Simulation summary

Q: What does BEEF-vdW give for Ga3NPAs (Cm, No. 8)?
A: The atomic volume is 18.5 Å^3/atom.

Q: What does HSE06 hybrid DFT give for Mg3Te2Cl2 (I2_13, No. 199)?
A: The me* is 0.69 m0.

Q: What does DFT-LDA give for the magnesium beryllium zinc oxide MgBeZn2O4 (I-42m, No. 121) (remark: doubtful: it includes the strain energy of another functional's geometry)?
A: The ΔHf is -2.30 eV atom⁻¹.

Task: estimate the DFT (PBEsol) result for the lanthanum lutetium silver oxide La3LuAg4O4 (I4mm, No. 107) (remark: doubtful: the cell and its end members may not have kept one structure).
Answer: energy of mixing ΔE_mix (reference states: LaAgO and LuAgO, both in space group P4/nmm) 7.641 meV atom⁻¹

Task: estimate the MACE-MPA-0 (machine-learned potential) result for Sc6O (P-31m) (at 2 GPa) (remark: without LO-TO splitting).
Answer: maximum zone-center phonon frequency (no LO-TO splitting) 393 1/cm

Q: What does HSE06 hybrid DFT give for the niobium cobalt palladium silicide NbCoPdSi2 (I-4m2, No. 119) (remark: doubtful; without LO-TO splitting)?
A: The maximum zone-center phonon frequency (no LO-TO splitting) is 555 1/cm.

Task: estimate the r2SCAN+D3(BJ)-ATM+SOC result for ordered Hf0.5Zr0.5B2 (Immm, No. 71).
Answer: ΔHf -1.09 eV atom⁻¹

Q: What does r2SCAN meta-GGA give for MgHg2STe2 (P3m1)?
A: The ΔHf is -0.56 eV atom⁻¹.